Calculated properties

Crystal, Space group, System, Theory, Computed band gap [eV]
YInSi2O7, C2, -3% uniaxial strain along [001], HSE06@PBE, 5.22
GeZr2SnO8, Amm2, -, HSE06@PBE, 3.15
MnZnSe2, "C2/m, #12", "ε_biax = +2% in the (001) plane, all other strains zero", LDA, 0.23
bismuth chloride, "Pm-3m, #221", under biaxial strain of -2% in the (001) plane, GLLB-SC, 1.88
CuSbOSe, "R3m, #160", P = 8 GPa, GW (G0W0 from PBE), 0.63
InGaAl2O6, "R3, #146", P = 2.5 GPa, HSE06@PBE, 5.04
TiCu, P4/nmm, -4.5% biaxial strain in the (001) plane, LDA, 0.00
YLaAl2O6, P-3m1, -, HSEsol, 5.03